We ran SOGGA on PdSiTe in Pca2₁, orthorhombic and found that its volume is 19.3 Å³/atom.

When MnGa₂Al₆ in P-62m, hexagonal (-1% strain applied along the [0001] axis) is calculated with DFT-PBEsol, the volume is 15.5 Å³/atom.

When InGeSb in P6₃mc, hexagonal is calculated with DFT-r2SCAN, the volume is 26.5 Å³/atom.

We ran DFT-PBEsol on Pd₃Zn₈ in C2/m, monoclinic and found that its volume is 13.7 Å³/atom.

When LuBiO4 in P2/c is calculated with DFT-r2SCAN, the volume is 12.7 Å³/atom.

We ran LAK on Rb₂GeBr₂I₂ in I4/mmm, tetragonal and found that its volume is 40.3 Å³/atom.

We ran DFT-PBEsol on Sn₃Pb₂Si₃ in P3m1, trigonal (pressure: 1 GPa) and found that its volume is 29.4 Å³/atom.

We ran DFT-r2SCAN on Sr₂AuZn in P2₁/m, monoclinic and found that its volume is 30.4 Å³/atom.